Calculated properties

According to DFT (r2SCAN), ThGa in Pnma, no. 62 has a computed VBM–CBM gap of 0.00 eV.

According to r²SCAN+U, Sr2Mn(CO3)F5 in P21/c has a computed VBM–CBM gap of 1.61 eV.

According to DFT (r2SCAN), MnRh6Ga5 in Cmmm, no. 65 has a computed VBM–CBM gap of 0.00 eV.

According to hybrid DFT (HSE06), Ba2ZnSnTe5 in Cmc2_1, no. 36 has a computed VBM–CBM gap of 0.00 eV.

At the hybrid DFT (HSE06) level, LiBa2Cu3O6 in Fmmm, no. 69 shows a computed VBM–CBM gap of 2.04 eV.

According to DFT (r2SCAN), Y2Ag7Al3 in P2/m, no. 10 has a computed VBM–CBM gap of 0.00 eV.

According to hybrid DFT (HSE06), Ba2GeSi2 in C2/m, no. 12 has a computed VBM–CBM gap of 0.00 eV.

According to hybrid DFT (HSE06), Na3ErV2O8 in P2_1/c, no. 14 (remark: 4f levels left out) has a computed VBM–CBM gap of 5.27 eV.

According to hybrid DFT (HSE06), Sc5Ru6Sb in Immm, no. 71 has a computed VBM–CBM gap of 0.00 eV.

According to hybrid DFT (HSE06), HgNpCl3 in P-1, no. 2 has a computed VBM–CBM gap of 2.84 eV.

At the hybrid DFT (HSE06) level, C14H10Cl2N2 in P21/c shows a computed VBM–CBM gap of 3.05 eV.

At the hybrid DFT (HSE06) level, BeInCl3 in C2/m shows a computed VBM–CBM gap of 3.88 eV.